{"formula": "ZrRhGe", "sg": "Pnma", "case": "(100) slab, top layer Zr, then Rh", "xc": "r²SCAN", "tensile surface stress averaged over directions [N/m]": -1.4}
{"formula": "Ca2IrZn", "sg": "R3m", "xc": "r²SCAN+rVV10", "volume [Å³ per atom]": 28}
{"formula": "příbramite (copper antimony diselenide)", "sg": "Pnma", "case": "Se interstitial", "xc": "r²SCAN+rVV10 with HSE06 band edges", "unpaired electrons (charge +1)": 1, "unpaired electrons (charge 0)": 0.00, "unpaired electrons (charge -2)": 0.00}
{"formula": "IrAl3", "sg": "P63/mmc", "case": "(10-11) slab, top layer Al, then 2 Al", "xc": "r²SCAN", "surface energy [J/m²]": 1.4}
{"formula": "CdBe4Te5", "sg": "I-4m2", "case": "(001) slab, top layer a half-occupied layer of Cd, then Te", "xc": "r²SCAN+rVV10", "calculated gap at face [eV]": 1.60}
{"formula": "SrCuSb", "sg": "P63/mmc", "case": "H interstitial defect", "xc": "r²SCAN+rVV10 with HSE06 band edges", "transition level above valence band (0/-1) [eV]": 0.01, "transition level below conduction band (0/-1) [eV]": 0.40}
{"formula": "LaPS4", "sg": "I41/acd", "case": "Mg on La's site, site 8a at 0 0.25 0.38", "xc": "DD-RSH-CAM", "remark": "further charges may be stable", "transition level above valence band (+1/-1) [eV]": 1.12, "transition level below conduction band (+1/-1) [eV]": 2.98}
{"formula": "alpha-quartz silicon(IV) oxide", "sg": "P3221", "case": "complex of Sn at the Si position and F at the O position", "xc": "HSE", "remark": "the host may rearrange around F_O(0)", "binding energy (positive if they attract) (between neutral defects) [eV]": 2.27}
{"formula": "hexagonal La2O3", "sg": "P-3m1", "case": "Hf on La's site", "xc": "HSE", "transition level above valence band (+1/-1) [eV]": 4.89, "transition level below conduction band (+1/-1) [eV]": 0.41}
{"formula": "YIn3S6", "sg": "P21/m", "case": "Mg on In's site, site 2e at 0.6 0.25 0.17, in the growth that favours it most", "xc": "r²SCAN with HSE06 band edges", "formation energy with Fermi level at valence band top (charge +1) [eV]": 0.75, "formation energy with Fermi level at valence band top (charge 0) [eV]": 0.89, "formation energy with Fermi level at valence band top (charge -1) [eV]": 1.19}
{"formula": "cubic tricopper nitride", "case": "Cu interstitial", "xc": "HSE", "transition level above valence band (+1/0) [eV]": 0.85, "transition level below conduction band (+1/0) [eV]": 0.02}
{"formula": "rock salt zirconium(III) nitride", "case": "isolated Se impurity", "xc": "r²SCAN", "remark": "it replaces N; with a chemical potential of -3.43 eV for the replaced atom", "heat of solution from its element [eV]": 0.99}
{"formula": "CuZn2AlS4", "sg": "I-42m", "case": "Ni at the Zn position, at the defect's most favorable μ limit", "xc": "r²SCAN with HSE06 band edges", "formation energy with Fermi level in mid gap [eV]": 0.28}
{"formula": "Y3Pd3InAl2", "sg": "Amm2", "case": "(010) surface, ending in half a plane of YPdIn over Al", "xc": "r²SCAN", "outer atoms move out from slab middle (Y) [Å]": -0.18, "outer atoms move out from slab middle (Pd) [Å]": -0.41, "outer atoms move out from slab middle (In) [Å]": 0.11}
{"formula": "zirconium silicon sulfide", "sg": "P4/nmm", "case": "(001) slab, top layer S, then Zr", "xc": "r²SCAN", "outer atoms move out from slab middle (S) [Å]": 0.06}
{"formula": "ordered Cd0.5Zn0.5GeAs2", "sg": "I-4", "case": "(100) slab, top layer 2 As, then CdZnGe2", "xc": "r²SCAN", "tensile surface stress averaged over directions [N/m]": 1.1}